Simulation summary

Within RPBE, the bound vacancy–iodine pair in Ni in Fm-3m (ferromagnetic, I next to 12 Ni) is found to have a lowest of the three local vibrational mode energies of I (host atoms fixed) of 16 meV, an I LVM energy (middle of 3 modes, fixed host) of 16 meV and a ħω_max of the three I modes (fixed host) of 16 meV.

I_{i} in IrO2 in P4_2/mnm (most stable site, I next to 3 O and 1 Ir, host Ir displaced off the lattice sites) was studied in r²SCAN, where its lowest of the three local vibrational mode energies of I (host atoms fixed) equals 23 meV, its I LVM energy (middle of 3 modes, fixed host) equals 29 meV and its ħω_max of the three I modes (fixed host) equals 31 meV.

Iodine trapped by the tantalum vacancy in TaN in P-62m (the lowest of the inequivalent Ta sites, I next to 3 N and 1 Ta) was studied in r²SCAN, where its lowest of the three local vibrational mode energies of I (host atoms fixed) equals 15 meV, its I LVM energy (middle of 3 modes, fixed host) equals 17 meV and its ħω_max of the three I modes (fixed host) equals 17 meV.